{"formula": "reaction Al(CH3)2Cl* → Al(CH3)Cl* + CH3* on the Al termination of θ-CuAl2(001) precovered by hfac at 2.2 per nm²", "case": "1.83 nm² cell, hfac: hexafluoroacetylacetonate", "xc": "harmonic transition-state theory on r2SCAN+rVV10//rev-vdW-DF2", "remark": "the same calculation in rev-vdW-DF2 missed its lab check on clean surfaces' barriers; the layer has a lower arrangement that the search missed; counts from the reactant's rearranged layer; the top may be too high, as its layer is in a higher form than the reactant's; the search may have missed a lower arrangement of the layer; may be too fast, as any rise to the separated fragments isn't counted", "log10(s_r) at 300 °C, with s_r the reactive sticking coefficient without blocking by the layer": -2.3}
{"formula": "(CH3)3CNH2* → (CH3)3CNH* + H* on Mo(110) already carrying 5.3 × 10¹⁴ I adatoms/cm²", "case": "slab cell with a surface area of 1.12 nm²", "xc": "harmonic transition-state theory on r2SCAN+rVV10//rev-vdW-DF2", "remark": "the same calculation in rev-vdW-DF2 missed its lab check on clean surfaces' barriers; the layer rearranges into a higher form than its reference, and a lower one may exist; any barrier to entering the layer is left out; may be too fast, as any rise to the separated fragments isn't counted", "log10(s_r) at 300 °C, with s_r the reactive sticking coefficient without blocking by the layer": -5.1}
{"formula": "the reaction Ru(Me-amd)2(CO)2* → Ru(Me-amd)(CO)2* + Me-amd* on Ru(0001) precovered with 7.5 O per nm²", "case": "1.59 nm² cell, Me-amd: N,N'-dimethylacetamidinate", "xc": "harmonic transition-state theory on RPBE//rev-vdW-DF2", "remark": "the barrier may be far too high, as the path may not begin at the reactant's lowest pose; may be too fast, as any rise to the separated fragments isn't counted", "log10(s_r) at 300 °C, with s_r the reactive sticking coefficient without blocking by the layer": -28.5}
{"formula": "the reaction Si2H6* → 2 SiH3* on Rh(111) precovered with 2.5 Me-amd per nm²", "case": "1.57 nm² cell, Me-amd: N,N'-dimethylacetamidinate", "xc": "harmonic transition-state theory on r2SCAN+rVV10//rev-vdW-DF2", "remark": "the same calculation in rev-vdW-DF2 missed its lab check on clean surfaces' barriers; the path may rise further; only an estimate, as no saddle converged; the slab's lower magnetic state isn't used; further bonds break past the saddle", "log10(s_r) at 300 °C, with s_r the reactive sticking coefficient without blocking by the layer": -1.4}